Simulation summary

HSE06 (partly with r2SCAN force constants) + T-matrix and Boltzmann transport run on ZnO, C dopant on an O site, charge +4, C relaxed off the site, like an interstitial beside a vacancy, no free-carrier scattering, 1e20 defects/cm³, averaged over directions (remark: the same calculation in r2SCAN missed its lab check on dopants that give free carriers; the defect's scattering is probably a little low; from a small supercell, whose images affect the defect strongly; rough, as an atom is too loosely held to be harmonic; the force constants are rough) finished: lattice thermal conductivity at 300 K (free paths limited by boundaries to 20 nm) = 6.68 W/(m K), lattice thermal conductivity at 300 K (free paths limited by boundaries to 100 nm) = 9.59 W/(m K), lattice thermal conductivity at 300 K (free paths limited by boundaries to 1000 nm) = 12.1 W/(m K)
HSE06 (partly with r2SCAN force constants) + T-matrix and Boltzmann transport run on monoclinic HfO2, N dopant on an O site, threefold O site, charge +4, 1 unpaired electron, N relaxed off the site, like an interstitial beside a vacancy, no free-carrier scattering, 1e20 defects/cm³, averaged over directions (remark: the same calculation in r2SCAN missed its lab check on dopants that give free carriers; leaves out scattering by the defect's spin or reorientation; the host's anharmonic force constants fit less well than usual) finished: lattice thermal conductivity at 300 K (with only the defect's mass change) = 13.1 W/(m K)
HSE06 (partly with r2SCAN force constants) + T-matrix and Boltzmann transport run on wurtzite AlN (P63mc), interstitial Ru, charge +2, no free-carrier scattering, 1e20 defects/cm³, averaged over directions (remark: the same calculation in r2SCAN missed its lab check on dopants that give free carriers; the defect's scattering is probably a little low) finished: lattice thermal conductivity at 300 K (free paths limited by boundaries to 20 nm) = 24.7 W/(m K), lattice thermal conductivity at 300 K (free paths limited by boundaries to 100 nm) = 45.9 W/(m K), lattice thermal conductivity at 300 K (free paths limited by boundaries to 1000 nm) = 72.2 W/(m K)
PBEsol (partly with r2SCAN force constants) + T-matrix and Boltzmann transport run on beta-Si3N4, B dopant on a Si site, neutral, 1 unpaired electron, averaged over directions (remark: the same calculation in r2SCAN missed its lab check; leaves out scattering by the defect's spin or reorientation; this method makes the pure crystal's conductivity far too high; sensitive to a small gap between the defect's levels) finished: lattice thermal conductivity at 300 K (1e17 defects/cm³) = 163 W/(m K), lattice thermal conductivity at 300 K (1e18 defects/cm³) = 162 W/(m K), lattice thermal conductivity at 300 K (1e19 defects/cm³) = 156 W/(m K), lattice thermal conductivity at 300 K (1e20 defects/cm³) = 120 W/(m K), lattice thermal conductivity at 300 K (1e21 defects/cm³) = 55.7 W/(m K)
PBEsol (partly with r2SCAN force constants) + T-matrix and Boltzmann transport run on Si, I at a substitutional site, charge +2, 1 unpaired electron, no free-carrier scattering (remark: the same calculation in r2SCAN missed its lab check on dopants that give free carriers; leaves out scattering by the defect's spin or reorientation; rough, as it's largely extrapolated to long waves; from a small supercell, whose images affect the defect strongly) finished: lattice thermal conductivity at 300 K (1e21 defects/cm³) = 15.4 W/(m K)
r2SCAN + T-matrix and Boltzmann transport run on c-BN, Mo in an interstitial position, neutral (remark: this method missed its lab check) finished: lattice thermal conductivity at 300 K (1e17 defects/cm³) = 806 W/(m K), lattice thermal conductivity at 300 K (1e18 defects/cm³) = 745 W/(m K), lattice thermal conductivity at 300 K (1e19 defects/cm³) = 492 W/(m K), lattice thermal conductivity at 300 K (1e20 defects/cm³) = 174 W/(m K)
r2SCAN + T-matrix and Boltzmann transport run on 4H-SiC, Ni dopant on a Si site, 4H polytype, hexagonal (h) Si site, charge -2, 2 unpaired electrons, no free-carrier scattering, averaged over directions (remark: this method missed its lab check on dopants that give free carriers; the defect's scattering is probably a little low; leaves out scattering by the defect's spin or reorientation) finished: lattice thermal conductivity at 300 K (1e17 defects/cm³) = 426 W/(m K), lattice thermal conductivity at 300 K (1e18 defects/cm³) = 406 W/(m K), lattice thermal conductivity at 300 K (1e19 defects/cm³) = 320 W/(m K), lattice thermal conductivity at 300 K (1e20 defects/cm³) = 175 W/(m K)
PBEsol (partly with r2SCAN force constants) + T-matrix and Boltzmann transport run on zinc-blende BP, La dopant on a B site, charge +1, 1 unpaired electron, La relaxed off the site, no free-carrier scattering, 1e20 defects/cm³ (remark: the same calculation in r2SCAN missed its lab check on dopants that give free carriers; leaves out scattering by the defect's spin or reorientation; rough, as its electronic state depends on the k-points; sensitive to a small gap between the defect's levels) finished: lattice thermal conductivity at 300 K (free paths limited by boundaries to 20 nm) = 23.1 W/(m K), lattice thermal conductivity at 300 K (free paths limited by boundaries to 100 nm) = 44.5 W/(m K), lattice thermal conductivity at 300 K (free paths limited by boundaries to 1000 nm) = 62.3 W/(m K)
PBEsol (partly with r2SCAN force constants) + T-matrix and Boltzmann transport run on zinc-blende GeSi (F-43m), interstitial Pt, ordered model, neutral, 1e20 defects/cm³ (remark: the same calculation in r2SCAN missed its lab check; may not be converged in the phonon mesh; from a small supercell, whose images affect the defect strongly; the real, disordered material conducts heat much less well; rough, as an atom is too loosely held to be harmonic) finished: lattice thermal conductivity at 300 K (with only the defect's force-constant change, as if it had no mass) = 53.7 W/(m K)
PBEsol (partly with r2SCAN force constants) + T-matrix and Boltzmann transport run on bixbyite In2O3 (Ia-3, #206), Fe dopant on an In site, S6-symmetric In site, charge +1, 4 unpaired electrons, no free-carrier scattering (remark: the same calculation in r2SCAN missed its lab check on dopants that give free carriers; the defect's scattering is probably a little low; leaves out scattering by the defect's spin or reorientation; the change in the bonds probably reaches beyond the atoms calculated) finished: lattice thermal conductivity at 300 K (1e17 defects/cm³) = 12.8 W/(m K), lattice thermal conductivity at 300 K (1e18 defects/cm³) = 12.8 W/(m K), lattice thermal conductivity at 300 K (1e19 defects/cm³) = 12.6 W/(m K), lattice thermal conductivity at 300 K (1e20 defects/cm³) = 11.1 W/(m K), lattice thermal conductivity at 300 K (1e21 defects/cm³) = 7.12 W/(m K)
PBEsol (partly with r2SCAN force constants) + T-matrix and Boltzmann transport run on ZnInGaO4 (R3m, #160), Co dopant on an In site, ordered model, neutral, 1e20 defects/cm³ (remark: the same calculation in r2SCAN missed its lab check; the real, disordered material conducts heat much less well) finished: lattice thermal conductivity at 300 K (along c) = 15.9 W/(m K)
HSE06 (partly with r2SCAN force constants) + T-matrix and Boltzmann transport run on monoclinic Ga2O3, C dopant on an O site, threefold (two tetrahedral Ga neighbors) O site, charge -1, 1 unpaired electron, no free-carrier scattering, 1e20 defects/cm³, averaged over directions (remark: the same calculation in r2SCAN missed its lab check on dopants that give free carriers; the defect's scattering is probably a little low; leaves out scattering by the defect's spin or reorientation) finished: lattice thermal conductivity at 300 K (free paths limited by boundaries to 20 nm) = 5.34 W/(m K), lattice thermal conductivity at 300 K (free paths limited by boundaries to 100 nm) = 8.49 W/(m K), lattice thermal conductivity at 300 K (free paths limited by boundaries to 1000 nm) = 12.7 W/(m K)
HSE06 (partly with r2SCAN force constants) + T-matrix and Boltzmann transport run on zinc-blende GaP (F-43m), Ru on Ga's site, charge +1, no free-carrier scattering (remark: the same calculation in r2SCAN missed its lab check on dopants that give free carriers; the defect's scattering is probably a little low; from a small supercell, whose images affect the defect strongly) finished: lattice thermal conductivity at 300 K (1e17 defects/cm³) = 114 W/(m K), lattice thermal conductivity at 300 K (1e18 defects/cm³) = 113 W/(m K), lattice thermal conductivity at 300 K (1e19 defects/cm³) = 109 W/(m K), lattice thermal conductivity at 300 K (1e20 defects/cm³) = 84.5 W/(m K), lattice thermal conductivity at 300 K (1e21 defects/cm³) = 40.3 W/(m K)
PBEsol (partly with r2SCAN force constants) + T-matrix and Boltzmann transport run on GaN, Bi dopant on a Ga site, charge +2, no free-carrier scattering, averaged over directions (remark: the same calculation in r2SCAN missed its lab check on dopants that give free carriers; the defect's scattering is probably a little low; from a small supercell, whose images affect the defect strongly) finished: lattice thermal conductivity at 300 K (1e17 defects/cm³) = 224 W/(m K), lattice thermal conductivity at 300 K (1e18 defects/cm³) = 216 W/(m K), lattice thermal conductivity at 300 K (1e19 defects/cm³) = 176 W/(m K), lattice thermal conductivity at 300 K (1e20 defects/cm³) = 86.8 W/(m K), lattice thermal conductivity at 300 K (1e21 defects/cm³) = 27.5 W/(m K)
r2SCAN + T-matrix and Boltzmann transport run on MgO (Fm-3m), interstitial Fe, charge +3, 5 unpaired electrons, no free-carrier scattering, 1e20 defects/cm³ (remark: this method missed its lab check on dopants that give free carriers; the defect's scattering is probably a little low; leaves out scattering by the defect's spin or reorientation) finished: lattice thermal conductivity at 300 K (with only the defect's force-constant change, as if it had no mass) = 30.7 W/(m K)
HSE06 (partly with r2SCAN force constants) + T-matrix and Boltzmann transport run on C (Fd-3m), interstitial Mg, charge -2, no free-carrier scattering (remark: the same calculation in r2SCAN missed its lab check on dopants that give free carriers; from a small supercell, whose images affect the defect strongly) finished: lattice thermal conductivity at 300 K (1e17 defects/cm³) = 2580 W/(m K), lattice thermal conductivity at 300 K (1e18 defects/cm³) = 2320 W/(m K), lattice thermal conductivity at 300 K (1e19 defects/cm³) = 1370 W/(m K), lattice thermal conductivity at 300 K (1e20 defects/cm³) = 504 W/(m K)